compound	space group	system	method	theoretical widest gap near the Fermi level [eV]	theoretical gap between filled and empty levels [eV]
Na2CdBr4	Cmmm, #65	neutral Na self-interstitial (Na_i), 28-atom cell	DFT (r2SCAN)	3.471	0.000